First-principles data

r2SCAN run on calcium copper silicide (CaCuSi) [P6₃/mmc], (0001) surface finished: E_vac − EF = 1.85 eV
r2SCAN+rVV10 run on hafnium copper antimonide (Hf₂CuSb₃) [P-4m2], (001) surface finished: E_vac − EF = 4.71 eV
r2SCAN+rVV10 run on (111)-oriented C15 NaPt₂ surface [Fd-3m] finished: E_vac − EF = 3.44 eV
r2SCAN run on protactinium antimonide (PaSb) [Fm-3m], (100) surface finished: E_vac − EF = 3.52 eV
r2SCAN+rVV10 run on sodium nickel germanide (NaNiGe) [P4/nmm], (001) surface, spin polarization neglected finished: E_vac − EF = 2.02 eV
PBE run on cesium copper selenide (CsCu₄Se₃) [P4/mmm], (102) surface finished: E_vac − EF = 4.14 eV
r2SCAN run on Nd3Cu4Ge4 [Immm], (121) surface finished: E_vac − EF = 3.77 eV
r2SCAN+rVV10 run on (10-14)-oriented V₂CN surface [R-3m] finished: E_vac − EF = 4.04 eV
r2SCAN run on (211)-oriented CsCl-type IrAl surface finished: E_vac − EF = 4.86 eV
r2SCAN run on LuSc4N5 [R-3m], (0001) surface finished: E_vac − EF = 2.30 eV
r2SCAN run on zinc aluminum arsenide (ZnAl₈As₉) [I-4m2], (332) surface finished: E_vac − EF = 5.59 eV
r2SCAN run on AuAlO2 [R-3m], (01-15) surface finished: E_vac − EF = 5.21 eV
r2SCAN run on Ba2IrPt2 [Cmce], (010) surface finished: E_vac − EF = 2.29 eV
PBE run on (01-18)-oriented Lu₂Nb₂CN₃ surface [R-3m] finished: E_vac − EF = 2.66 eV
r2SCAN run on (011)-oriented Pt2Mo-type MoNi₂ surface [Immm], spin polarization neglected finished: E_vac − EF = 5.06 eV
r2SCAN+rVV10 run on barium antimonide (Ba₂Sb) [P6₃/mmc], (10-10) surface finished: E_vac − EF = 2.63 eV